{"formula": "tetragonal tin monophosphide", "xc": "r2SCAN", "absorption cross section per unit volume of a small sphere in water from 400 to 700 nm [μm²/μm³]": 7.6, "absorption cross section per unit volume of a small sphere in water from 700 to 1350 nm [μm²/μm³]": 5.9}
{"formula": "Y₂Ni₂B₂CN", "sg": "P4mm", "xc": "r2SCAN", "absorption cross section per unit volume of a small sphere in water from 400 to 700 nm [μm²/μm³]": 21, "absorption cross section per unit volume of a small sphere in water from 700 to 1350 nm [μm²/μm³]": 8.6}
{"formula": "TaRuGa", "sg": "P-62m", "xc": "r2SCAN", "absorption cross section per unit volume of a small sphere in water from 400 to 700 nm [μm²/μm³]": 7.6, "absorption cross section per unit volume of a small sphere in water from 700 to 1350 nm [μm²/μm³]": 2.0}
{"formula": "Y2RuZn16", "sg": "R3m", "xc": "r2SCAN", "absorption cross section per unit volume of a small sphere in water from 400 to 700 nm [μm²/μm³]": 15, "absorption cross section per unit volume of a small sphere in water from 700 to 1350 nm [μm²/μm³]": 4.0}
{"formula": "Pd₇B₃", "sg": "P6₃mc", "xc": "r2SCAN", "absorption cross section per unit volume of a small sphere in water from 400 to 700 nm [μm²/μm³]": 19, "absorption cross section per unit volume of a small sphere in water from 700 to 1350 nm [μm²/μm³]": 5.4}
{"formula": "Zr₂AgZn₁₆", "sg": "R3m", "xc": "r2SCAN", "absorption cross section per unit volume of a small sphere in water from 400 to 700 nm [μm²/μm³]": 9.7, "absorption cross section per unit volume of a small sphere in water from 700 to 1350 nm [μm²/μm³]": 5.0}
{"formula": "SrAmVO₄", "sg": "I4mm", "xc": "r²SCAN+U", "absorption cross section per unit volume of a small sphere in water from 400 to 700 nm [μm²/μm³]": 1.7, "absorption cross section per unit volume of a small sphere in water from 700 to 1350 nm [μm²/μm³]": 20}
{"formula": "Y₄ZrCu₅", "sg": "P4/mmm", "xc": "r2SCAN", "absorption cross section per unit volume of a small sphere in water from 400 to 700 nm [μm²/μm³]": 27, "absorption cross section per unit volume of a small sphere in water from 700 to 1350 nm [μm²/μm³]": 7.2}
{"formula": "DyNiB₄", "sg": "I4/mmm", "xc": "r2SCAN", "absorption cross section per unit volume of a small sphere in water from 400 to 700 nm [μm²/μm³]": 18, "absorption cross section per unit volume of a small sphere in water from 700 to 1350 nm [μm²/μm³]": 6.1}
{"formula": "Ca₂Au₉Sn", "sg": "R3̄m", "xc": "r2SCAN", "absorption cross section per unit volume of a small sphere in water from 400 to 700 nm [μm²/μm³]": 24, "absorption cross section per unit volume of a small sphere in water from 700 to 1350 nm [μm²/μm³]": 3.6}
{"formula": "LiEu2H4", "sg": "I4/mmm", "xc": "r2SCAN", "absorption cross section per unit volume of a small sphere in water from 400 to 700 nm [μm²/μm³]": 22, "absorption cross section per unit volume of a small sphere in water from 700 to 1350 nm [μm²/μm³]": 7.8}
{"formula": "La₁₂AgAl₃", "sg": "P4/mmm", "xc": "r2SCAN", "absorption cross section per unit volume of a small sphere in water from 400 to 700 nm [μm²/μm³]": 15, "absorption cross section per unit volume of a small sphere in water from 700 to 1350 nm [μm²/μm³]": 3.7}